## monolayer Ga$_{2}$S$_{3}$ in the α-In$_{2}$Se$_{3}$ structure, in a form with sixfold metals and the middle anion moved along a lattice vector, on its own relaxed lattice
DFT (LDA) results
remark: not checked against measurements
energy relative to the polar form: 118.28 meV per 5-atom cell

## monolayer Ga$_{2}$Se$_{3}$ in the α-In$_{2}$Se$_{3}$ structure, in a form that is polar, but stacked as AbBaC, on the polar form's lattice
DFT (r2SCAN) results
remark: not checked against measurements
energy relative to the polar form: 7.55 meV per 5-atom cell